Simulation summary

Q: What does r²SCAN+rVV10 with HSE06 band edges give for Cu(111) on Si2N2O(010) (sinoite structure)?
A: The electron barrier is 4.14 eV.

Task: estimate the r²SCAN+rVV10 with HSE06 band edges result for a NiAs (10$\bar{1}$0) [P6$_{3}$/mmc] contact to Y$_{2}$SiO$_{5}$ (11$\bar{1}$) [C2/c] (remark: this method failed a lab check: a barrier's change between two metals on one substrate).
Answer: electron barrier 2.98 eV and hole barrier 3.58 eV